{"compound": "ZrNI", "space_group": "P21/m", "method": "r2SCAN+D3", "volume [Å^3/atom]": 23.8}
{"compound": "Na3PSe2S2", "space_group": "P21212", "system": "gap: G0W0, wavelength: 365, thickness: 500", "method": "r2SCAN with independent particles and G0W0's gap, at long wavelengths", "zero-frequency IPA refractive index n(0)": 2.03, "independent-particle birefringence Δn in the long-wavelength limit": 0.016}